GeSi3O8 (Pmmm, no. 47), +0.75% shear strain between [001] and [100] by DFT-PBEsol => calculated Eg^dir 3.891 eV
ScAl2N3 (P3m1, no. 156) by PBE0 => calculated Eg^dir 5.047 eV
Cd5HgSe3Te3 (Cm) by PBEsol0 => calculated Eg^dir 1.349 eV
Y2InGaO6 (P-6m2) by MS2 => calculated Eg^dir 2.919 eV